Calculated properties

crystal, system, theory, remark, result
isolated slab of 6 cation layers cut parallel to the (001) plane of β-Ga2O3 (space group C2/m), "indexed on a 12.2 × 3.0 × 5.8 Å cell, 2×1 cell, with 2 × (O replaced by NH) on each face per 37 Å² cell", r2SCAN+rVV10, not checked against measurements; sensitive to the arrangement of H, "vacuum-level difference ΔE_vac between the two sides (absolute value) 0.00 eV; ionisation energy minus that of the adsorbate-free film (taken from the bulk valence band edge, mean of both sides) -2.32 eV"
amorphous InGaZnO4 with a low mass density of 4.75 g cm⁻³, "O atom (neighbours Ga at 1.82 Å (which has 4 O), In at 2.08 Å (5 O), In at 2.18 Å (5 O)), defect-free, quenched sample 1, 1 eV broadening, energy scale calibrated to ZnO's measured peak", r2SCAN with half a core hole, not checked against measurements; a learned potential made the glass, "O K-edge absorption intensity at the top of peak 1 of 3 (as a cross section) 0.96 Mb; O K-edge XANES peak height (absolute cross section, 2nd of 3 peaks) 0.84 Mb; O K-edge XANES peak cross-section (peak 3 of 3) 0.68 Mb"